DFT results

ωB97M-V//r²SCAN+rVV10 gives an inhibitor layer of butanethiol (bound by BuSH + NH2* → C4H9S* + NH3) on amorphous Si3N4 with 4.3 NH2 and 4.3 NH per 100 Å² of surface (1.16 nm² periodic slab model) (remark: r2SCAN+rVV10 missed its lab check on layers' densities and losses; one patch of a glass that a learned potential made; the slab has a lower form; this layer may not form) a differential adsorption reaction energy per molecule, 0 → 0.9 molecules/nm² (negative = exothermic) of -0.39 eV, a differential adsorption reaction energy per molecule, 0.9 → 1.7 molecules/nm² (negative = exothermic) of -0.41 eV, a differential adsorption reaction energy per molecule, 1.7 → 2.6 molecules/nm² (negative = exothermic) of -0.51 eV and a differential adsorption reaction energy per molecule, 2.6 → 3.4 molecules/nm² (negative = exothermic) of 0.11 eV.
r²SCAN+rVV10 on rev-vdW-DF2 geometries gives an ordered monolayer of the amine C12H27N (R-NH2 → RNH2*, R = dodecyl) on bare (001) surface of the monoclinic polymorph of WO3 (remark: not checked against measurements; a small difference, which magnifies errors) a grafting energy per additional molecule between grafting densities of 1.84 and 3.69 nm⁻² (negative = favourable) of -2.6 eV.
BEEF-vdW on rev-vdW-DF2 geometries gives an ordered monolayer of the thiol C12H10S (R-SH → RS* + ½ H2, R = biphenyl-4-yl) on bare TiN(100) (remark: not checked against measurements; a small difference, which magnifies errors) a grafting energy per additional molecule between grafting densities of 3.20 and 3.74 nm⁻² (negative = favourable) of -0.4 eV and a grafting energy per additional molecule between grafting densities of 3.74 and 4.48 nm⁻² (negative = favourable) of 0.2 eV.
RPBE//r²SCAN+rVV10 predicts that an inhibitor layer of methanethiol (bound by MeSH → CH3S* + ½ H2) on bare Ru(0001) (1.57 nm² cell) (remark: r2SCAN+rVV10 missed its lab check on layers' densities and losses) has a differential adsorption reaction energy per molecule, 5.1 → 5.7 molecules/nm² (negative = exothermic) of -0.20 eV, a differential adsorption reaction energy per molecule, 5.7 → 6.3 molecules/nm² (negative = exothermic) of -0.15 eV and a differential adsorption reaction energy per molecule, 6.3 → 7 molecules/nm² (negative = exothermic) of 0.92 eV.